Simulation summary

Task: estimate the PBEsol result for ZrNi2In (P63/mmc).
Answer: N(E) within ~0.2 eV of EF 0.660 states/eV per atom, Hill shear modulus 59.12 GPa, Young's modulus (Voigt–Reuss–Hill average) 157.2 GPa, stiffness matrix element C11 242.5 GPa, stiffness matrix element C12 121.8 GPa and stiffness matrix element C13 104.7 GPa